First-principles data

According to PBEsol, the Ag impurity on the (111) surface of Cu (copper) in Fm-3m (unreconstructed, with the A step (close-packed, with a square microfacet), on the vicinal (557) surface with terraces 12.4 Å wide, one Ag per 7.6 Å of step, with Ag in place of a top-layer Cu atom at the step's foot) (remark: converged only to about 0.04 eV) has a work function minus that of the bare surface of 0.05 eV.
At the PBEsol level, atomic nitrogen adsorbed on the (0001) surface of Ru (ruthenium) in P63/mmc (unreconstructed, with the B step (close-packed, with a triangular microfacet), on the vicinal (01-19) surface with terraces 10.5 Å wide on average, between A and B steps in turn, one N per 8.1 Å of step, with N at the step, in an hcp hollow, bonded to 1 Ru of the step's edge and 2 Ru of the terrace) (remark: converged only to about 0.04 eV) shows a work function minus that of the bare surface of 0.05 eV.